- NiGaCrO$_{4}$ [P4$_{1}$22]: r²SCAN+U m$_{e}$* 1.10 m_e
- Zn3Co2Fe12O24 [Imm2]: r²SCAN+U oxygen 2p occupation number per atom 5.2, DOS-weighted average of E − E$_{VBM}$ over occupied O 2p states -3.26 eV
- NbPd$_{2}$Cu$_{2}$ [C2/m]: r²SCAN real part ε$_{1}$ of the complex permittivity for 633 nm light 3.0, imaginary dielectric function ε$_{2}$(633 nm) 27
- LaCeY2N4 [P2/m]: HSE06 theoretical E$_{gap}$ 0.00 eV
- K$_{2}$GeTe$_{4}$ [P2$_{1}$/c]: r²SCAN+rVV10 CB effective mass m$_{e}$* at 4° from the a* direction 0.49 m_e, conduction-band effective mass along b 0.58 m_e, electron mass 4° off the c-axis 2.5 m_e
- LiSrAlF6 [P-31c]: r²SCAN electric field gradient V$_{zz}$ at Li 0.009 ×10²¹ V/m², (V$_{xx}$ − V$_{yy}$)/V$_{zz}$ at the Li site 0.00, Li NQCC (absolute value) 0.0083 MHz, highest nuclear quadrupole resonance frequency of lithium 0.0042 MHz, electric field gradient V$_{zz}$ at Sr -4.41 ×10²¹ V/m², (V$_{xx}$ − V$_{yy}$)/V$_{zz}$ at the Sr site 0.00
- CuGeIrS$_{4}$ [Imma]: r²SCAN DOS-weighted average of E − E$_{VBM}$ over occupied Ir 5d states -3.04 eV, sulfur 3p occupation number per atom 4.5, DOS-weighted average of E − E$_{VBM}$ over occupied S 3p states -4.02 eV
- BaLa$_{4}$Au$_{5}$ [P4/mmm]: r²SCAN rigidity modulus 19.5 GPa, E 53.1 GPa, Poisson's ratio 0.36, calculated density 10 g/cm³, hydrostatic bulk modulus 62.6 GPa, A^U 0.05
- La$_{3}$Au$_{2}$N [C2/c]: r²SCAN reflectivity at 450 nm 30 %, reflectivity at 550 nm 36 %, reflectivity at 633 nm 44 %, reflectivity at 650 nm 45 %
- Cs$_{6}$Po$_{2}$Se [Immm]: r²SCAN shifted to the HSE06 gap+SOC zero-frequency electronic refractive index 1.99, optical dielectric constant 3.96, RI at 589 nm 2.26, birefringence in the long-wavelength limit 0.007, refractive-index anisotropy at 589 nm 0.016, absorption threshold for vertical transitions at α = 1 μm⁻¹ 2.14 eV
- Cu$_{8}$Au$_{4}$Ga [Pmm2]: r²SCAN absorption cross section per unit volume of a small sphere in water from 400 to 700 nm 23 μm²/μm³, absorption cross section per unit volume of a small sphere in water from 700 to 1350 nm 2.1 μm²/μm³
- Sc8CuGa2 [C2/m]: r²SCAN free-carrier plasma frequency 1.26 eV, rms band velocity at the Fermi level 1.45 ×10⁵ m/s, product of electrical resistivity ρ and carrier mean free path λ 49.2 ×10⁻¹⁶ Ω m², lowest plasma frequency ω$_{p}$ 1.00 eV, plasma frequency along the direction where it is highest 1.51 eV, resistivity × MFP along the best axis 32.5 ×10⁻¹⁶ Ω m²
- Ta$_{5}$Ga$_{3}$ [I4/mcm]: r²SCAN mean atoms-in-molecules (AIM) basin volume for Ta 16.6 Å3, mean atoms-in-molecules (AIM) basin volume for Ga 16.6 Å3
- Rh$_{2}$Sb [Fm$\bar{3}$m]: r²SCAN interband ε$_{2}$ at 3 eV 12, interband ε$_{2}$ at 5 eV 6.3
- C13H9BrN2O2 [P21]: r²SCAN+SOC magnitude of the valence-band spin splitting 0.00 meV, spin splitting of the conduction band 0.00 meV
- ErNiAl [P$\bar{6}$2m]: r²SCAN rigidity modulus 37.4 GPa, E 100 GPa, Poisson's ratio 0.34, calculated density 8.02 g/cm³, hydrostatic bulk modulus 105 GPa, A^U 2.1